DFT results

Ag2CrGaF8 (No. 65) by HISS → calculated band gap Eg 5.12 eV
Sc2SbSe (No. 187) by DFT-HSE06 → calculated band gap Eg 0.00 eV
YNbSi (I4/mmm), (001) surface, 15.5 Å film by DFT-HSE06 → calculated band gap Eg 0.00 eV
Pb6SSe5 (No. 12) by r2SCANh → calculated band gap Eg 0.98 eV
Sc2CrH6 (Fm-3m), (111) surface, 7.5 Å film by r2SCAN+rVV10 → calculated band gap Eg 1.01 eV
IrPt3 (Pm-3m) by DFT-HSE06 → calculated band gap Eg 0.00 eV
(001) Au2Cu surface (No. 139), 11.0 Å film by DFT-HSE06 → calculated band gap Eg 0.00 eV
LaRu2GeP (No. 107) by DFT-PBEsol → calculated band gap Eg 0.00 eV